Al5N2PSbAs [Cm]; r2SCAN (remark: doubtful: the cell and its end members may not have kept one structure); ΔE_mix vs. Imm2 Al5N2PAs2 and Imm2 Al5N2PSb2 21.64 meV per atom